DD-r2SCANH with spin-orbit coupling predicts that Cs2Se2O5 [C2/c] has an excess of the least direct gap over the band gap by DD-r2SCANH of 0.02 eV. DFT-r2SCAN predicts that V₂H [C222] has a density of 5.88 g/cm³, an energy above competing phases of -2 meV/atom, a cohesive energy of 4.08 eV/atom and a states at Fermi level of 0.67 per eV per atom. r2SCAN+rVV10 gives Cs₂MgTe₂O₆ [R-3m] an energy above competing phases of 28 meV/atom. evGW0 from PBE predicts that ordered In₀.₅Ga₀.₅I [Amm2] has a least direct gap by evGW0 of 2.18 eV. DFT-r2SCAN predicts that AlAgCs₂As₂ [Ibam] has an energy of formation of -0.56 eV/atom. DFT-r2SCAN gives Zn₄Y₃BaSe₂ [R-3m] an energy of formation of -1.13 eV/atom. r2SCAN+rVV10 gives SrSn3S4 [R3m] a hole mass in the heaviest direction of 0.36 mₑ, a holes' distance to the next band at their edge of 0.00 eV, an electrons' least distance to the next band, among the states near their edge of 0.11 eV, a holes' least distance to the next band, among the states near their edge of 0.00 eV and a mean mass of the heavier carrier of 0.65 mₑ. r2SCAN+rVV10 predicts that GaAgSe₂ [P-4m2] has a density of 5.70 g/cm³, an energy above competing phases of 35 meV/atom and a cohesive energy of 3.38 eV/atom. When GaAgSe2 (I-42d) is measured, the cohesive energy is 3.651 eV per atom (mass spectrometry). When GaAgSe2 (chalcopyrite, I-42d) is measured, the density is 5.84 g/cm³ (X-ray). DFT-r2SCAN gives Ba3Mg4Ga4 [I4/mmm] an energy of formation of -0.38 eV/atom. DFT-r2SCAN gives YLuB₂O₆ [P-1] an electronic permittivity by r2SCAN of 3.37. a learned potential, which relaxed it where DFT didn't gives Pt2HfIn [Fm-3m] a volume, as a learned potential alone relaxes it of 17.46 Å³ per atom, a formation energy, as a learned potential alone relaxes it of -0.872 eV per atom and an energy above rivals, as a learned potential alone relaxes it of 36 meV per atom. r2SCAN+rVV10 predicts that Zn₄RbSb₃ [P4/mmm] has a density of 5.61 g/cm³, an energy above competing phases of 17 meV/atom, a cohesive energy of 2.20 eV/atom and a states at Fermi level of 0.13 per eV per atom.